DFT results

According to LAK on r2SCAN geometries, a Zn atom (bonded to 4 O at 1.96 to 2.00 Å) in non-crystalline InGaZnO4 formed by cooling at 3 kelvin per picosecond (defect-free, quenched sample 1) (remark: such values missed their lab check; a learned potential made the glass) has a ⁶⁷Zn quadrupole coupling constant (C_Q) of 16.7 MHz.